Mg2CdTe3 (Cc)
functional: hybrid DFT (HSE06)
calculated minimum direct band gap: 2.71 eV
calculated Eg (with SOC): 2.42 eV

CrIrGa (P-62m)
functional: DFT (r2SCAN)
formation enthalpy: -0.34 eV atom⁻¹

Cr2Th3N6 (I4/mmm)
functional: DFT (r2SCAN)
cell volume per atom: 13.2 Å³ per atom

Mn4Rh5C (P42/m)
functional: DFT (r2SCAN)
calculated VBM–CBM gap: 0.00 eV

NbFe2 (P6222)
functional: r2SCAN+rVV10
volumetric mass density: 8.08 g/cm3
decomposition energy (negative if stable): 232 meV atom⁻¹
cohesive energy per atom: 5.34 eV atom⁻¹
Fermi-level density of states: 0.84 per eV per atom

Y2SnSe4 (C2/m)
functional: r2SCAN+rVV10
formation enthalpy: -1.66 eV atom⁻¹

Cs2Au2Sn (Fdd2)
functional: mBJ
calculated Eg^dir − Eg (mBJ): 0.09 eV

Sc2Zr (P63/mmc)
functional: DFT (r2SCAN)
volumetric mass density: 4.11 g/cm3
cohesive energy per atom: 4.57 eV atom⁻¹
Fermi-level density of states: 1.028 per eV per atom

HfMoO5 (P4/nmm)
functional: r2SCAN+rVV10
cell volume per atom: 16.4 Å³ per atom

Sc2TiAl (Cmcm)
functional: DFT (r2SCAN)
cell volume per atom: 20.0 Å³ per atom

BaGeO2 (P1)
functional: DFT (r2SCAN)
cell volume per atom: 18.4 Å³ per atom

CuAl2O4 (Imma), double counting: following, bands: pbesol, kelvin: 600
functional: PBEsol+DMFT at 600 K with no U on the anions
spectral weight on magnetic ions normalised to the total at the poorer edge of the DMFT energy gap, assigned 0 if there is no gap or a broad band sets it: 38 %

TeS7 (P21)
functional: r2SCAN+rVV10
cell volume per atom: 28.0 Å³ per atom

Ti2MnC2H (P4/nmm)
functional: DFT (r2SCAN)
shear modulus G: 131 GPa
Young's modulus (Y): 319 GPa

In2GeSe2 (R3m)
functional: r2SCAN+rVV10
cell volume per atom: 28.1 Å³ per atom

LiCrO3 (R3c)
functional: DFT (r2SCAN)
largest local moment: 0.93 Bohr magnetons
saturation magnetisation μ_0M_s: 0.26 T
magnitude of the spin polarization at the Fermi level: 100 %
E(lowest non-FM order) − E(FM): 19 meV per magnetic atom